First-principles data

Crystal; Space group; Functional; Remark; Formation energy referenced to the I41/a phases of LuNbO4 and LuTaO4 [meV per atom]
ordered LuTa0.5Nb0.5O4; I-4; BLYP; doubtful: the cell and its end members may not have kept one structure; 0.137